With r2SCAN+rVV10, we obtain for the 8-formula-unit CaTiO₃ perovskite supercell with 1 Bi substituted for Ca and 1 Sc for Ti (one quasi-random cell, stress-free, space group P1) (remark: not checked against measurements) an average Sc bond length of 2.065 Å, a d_min of Sc bonds of 2.029 Å, an effective co-ordination number of scandium of 6, a max. Sc displacement from ideal site of 0.07 Å and a max. O displacement from ideal site of 0.55 Å.